GGA-PBEsol run on LaCuO2 (P6_3/mmc) finished: bulk modulus B = 111 GPa; vs measured: LaCuO2 (delafossite, R-3m): bulk modulus = 154 GPa (powder, 298 K, 3rd-order Birch-Murnaghan fit, high-pressure XRD)
PET-OMAD-S (machine-learned potential) run on SrCaAuSb (F-43m), -0.75% uniaxial strain along [100] finished: E_strain = 0.230 meV per atom, stress along the uniaxial loading direction (positive for tension) = -0.377 GPa
MACE-MPA-0 (machine-learned potential) run on CsKPdC2 (P3m1) finished: cell volume per atom = 27.3 Å³ per atom
r²SCAN run on KAgCdS2 (P2/c) finished: orientationally averaged effective hole mass (harmonic average) = 1.045 m0
GGA-PBEsol run on ordered MgSe0.5S0.5 (P-4m2), SL with (m, n) = (2, 2) finished: mean phonon thermal conductivity κ_ph at a temperature of 300 K = 11.24 W/mK, in-plane (⊥ c) lattice thermal conductivity at 300 K = 12.87 W/mK, c-axis lattice thermal conductivity at 300 K = 7.978 W/mK, average lattice thermal conductivity of the isotopically pure crystal at 300 K = 11.72 W/mK
vdW-DF-C09 run on rutile GeO2 (P42/mnm), +4.5% shear strain between [001] and [110] finished: lowest ω_opt(Γ) (< 0 if imaginary) = 90.52 1/cm
r²SCAN run on Na2InGaS4 (I-4), on the lattice of Na2InGaSe4 (remark: without LO-TO splitting) finished: highest phonon wavenumber at q = 0 (without LO–TO splitting) = 322 1/cm
RS-DDH run on 3R-WSe2 (R3m) finished: theoretical bandgap = 1.43 eV; vs measured: WSe2 (layer-type, P63/mmc): band gap = 1.2 eV